{"compound": "Ni5PtFe2", "space_group": "P4/mmm, tetragonal", "method": "DFT (PBE)", "density of states within about 0.2 eV of the Fermi level [states/eV per atom]": 0.740, "spin polarisation near the Fermi level [%]": -60.19, "largest spin moment on one atom [μB]": 3.026}
{"compound": "TaNb2C3", "space_group": "Immm", "system": "+1.5% shear strain between [010] and [100]", "method": "DFT (PBE)", "density of states within about 0.2 eV of the Fermi level [states/eV per atom]": 0.338, "energy relative to the unstrained cell [meV/atom]": 1.298, "shear stress [GPa]": 2.511}
{"compound": "AgAl", "space_group": "P-6m2", "system": "+2% biaxial strain in the (0001) plane", "method": "DFT (PBE)", "density of states within about 0.2 eV of the Fermi level [states/eV per atom]": 0.262, "mean Fermi velocity [10⁵ m/s]": 9.618}
{"compound": "Cd3Au2Ni3", "space_group": "Pmmm, orthorhombic", "system": "(001) biaxial strain, ε = -0.8%", "method": "r2SCAN meta-GGA", "density of states within about 0.2 eV of the Fermi level [states/eV per atom]": 0.373, "energy relative to the unstrained cell [meV/atom]": 1.041, "mean in-plane stress, positive in tension [GPa]": -1.304}
{"compound": "ordered Ta0.5Nb0.5N", "space_group": "P3m1, trigonal", "method": "DFT (PBEsol)", "density of states within about 0.2 eV of the Fermi level [states/eV per atom]": 0.247, "mean Fermi velocity [10⁵ m/s]": 3.302}
{"compound": "CuAl", "space_group": "R-3m, rhombohedral", "system": "(10-10) biaxial strain, ε = -0.5%", "method": "DFT-LDA", "density of states within about 0.2 eV of the Fermi level [states/eV per atom]": 0.315}
{"compound": "NiPtGe2", "space_group": "Pmn2_1, orthorhombic", "method": "DFT (PBE)", "density of states within about 0.2 eV of the Fermi level [states/eV per atom]": 0.316}
{"compound": "NiBiSe3", "space_group": "C2/m, monoclinic", "system": "at 4.5 GPa", "method": "rVV10", "density of states within about 0.2 eV of the Fermi level [states/eV per atom]": 0.499}